Computed values

r2SCAN meta-GGA run on lead yttrium silver selenide (Pb2YAgSe4) (C2/m, no. 12) finished: mass density = 7.11 g/cm³, E_hull (compound itself excluded from the hull) = 31 meV atom⁻¹, cohesive energy of the solid = 3.87 eV atom⁻¹
r2SCAN+rVV10 run on Si2O3(OH)2·3H2O (P1, no. 1) finished: mass density = 1.68 g/cm³, cohesive energy of the solid = 4.54 eV atom⁻¹